crystal; symmetry; theory; calculated bandgap energy [eV]
KMgAlP2; P3m1; HSE06; 2.09
InZrI3; P-31m; HSE06; 1.24